First-principles data

We ran HSEsol on a (100) slab of Ga3PAsSb (Imm2) (10.1 Å film) and found that its computed direct band gap is 1.324 eV. We ran r²SCAN+rVV10 on a two-dimensional crystal of GeBiSbTe4 (R3m) (2 layers) (remark: doubtful) and found that its electron affinity (EA) is 4.3 eV. We ran GGA-PBEsol on Ni substituting for Al (next to 1 As and 3 P) in Ga3Al2P3As2 (Cm) (1 in 6) (remark: doubtful: the moment doesn't fit the electron count, so bands are partly filled on this k-mesh) and found that its computed maximum gap around the Fermi energy is 0.845 eV and its computed energy gap between occupied and unoccupied states is 0.000 eV. When a (11-20) slab of ordered Cs0.5Rb0.5H (R-3m) (8.6 Å film) is calculated with GGA-PBEsol, the film thickness (nucleus to nucleus) is 6.608 Å and the minimum interatomic distance is 2.788 Å. We ran GGA-PBE on a neutral Mg-on-V antisite in MgV2O6 (C2/m) (27-atom cell) and found that its mean radial displacement of the defect's first coordination shell (positive outward) is 0.164 Å and its largest atomic shift in the host crystal is 0.255 Å. We ran PBE0@PBE on a (11-20) slab of B3PAsSb (P3m1) (6.8 Å film) and found that its valence band maximum below the vacuum level is 5.7 eV. When the (11-20) surface of BiP (R3m) (10.2 Å film) is calculated with PBE+D3(BJ) (remark: doubtful), the computed direct band gap is 0.388 eV. When a Ge dopant on a C site (Ge_C) (next to 6 Ti) in Ti3NbAl2C2 (P3m1) (12.5% Ge) is calculated with GGA-PBE, the lattice parameter a is 3.124 Å, the unit-cell edge length c is 13.85 Å, the mean dopant-site bond length (CN = 6) is 2.355 Å and the change in average atomic volume is 3.636 %.